Calculated properties

crystal  case  theory  remark  result
acid dissociation [SiF<sub>3</sub>(OH)(H<sub>2</sub>O)<sub>2</sub>] ⇌ [SiF<sub>3</sub>(OH)<sub>2</sub>]⁻ + H<sub>2</sub>O + H⁺ in aqueous solution  -  ωB97M-V/SMD//B3LYP-D4 with 12 explicit outer waters  this method missed its lab check; the method's mean absolute error on like measurements is 1.6 log units  −log₁₀ K<sub>a</sub> (T = 25 °C) 0.6; standard Gibbs energy of reaction (Δ<sub>r</sub>G°) at 25 °C 3.5 kJ mol⁻¹
dissociation of aqueous [Pd(C<sub>6</sub>H<sub>5</sub>N<sub>3</sub>)(H<sub>2</sub>O)<sub>3</sub>]²⁺ into [Pd(C<sub>6</sub>H<sub>4</sub>N<sub>3</sub>)(H<sub>2</sub>O)<sub>3</sub>]⁺ and H⁺  ligand, in any protonation state: benzotriazole  ωB97M-V/C-PCM//B3LYP-D4 with no outer waters and a literature proton hydration energy  the same calculation in ωB97M-V/SMD missed its lab check  −log₁₀ K<sub>a</sub> (T = 25 °C) -4.7